First-principles data

WRhPd [Imm2] | r²SCAN | calculated density: 14.93 g/cc | E_coh per atom: 5.96 eV/atom | electronic density of states at the Fermi level N(EF): 0.58 per eV per atom
cubic HfO2 [Fm-3m] | r²SCAN | net spin moment: 0.00 μB per atom
Ag3CuI4 [#215] | DD-r2SCANH with spin-orbit coupling | calculated Eg: 2.79 eV
niobium monophosphide (NbP) [#109] | r²SCAN | shear modulus μ: 117 GPa | E: 292 GPa
Ge5P6 [#11] | HSE | calculated Eg: 1.03 eV
ZnSiAs2 [P-4m2] | DD-RSH-CAM with spin-orbit coupling | calculated Eg: 0.73 eV; vs experimental value: ZnSiAs2 (chalcopyrite, I-42d): band gap = 1.7 eV (298 K)
chromium diboride (CrB2) [#194] | r²SCAN | E_form: -0.18 eV/atom; vs experimental value: CrB2 (P6/mmm): formation enthalpy = -130 kJ/mol, or -0.449 eV/atom (298 K)
ZrBeC [#194] | r²SCAN | phonon-limited resistivity at 300 K along the most conductive direction (r2SCAN): 6.80 micro-ohm cm | ratio of the largest to the smallest principal resistivity calculated with r2SCAN: 1.27 | Ziman resistivity ρe-ph at T = 77 K (r²SCAN): 0.45 micro-ohm cm | temperature coefficient of the phonon-limited resistivity at 300 K in r2SCAN: 0.473 % per K | τ_Drude (300 K, r2SCAN): 34.7 fs | Drude plasma frequency calculated with r2SCAN: 4.39 eV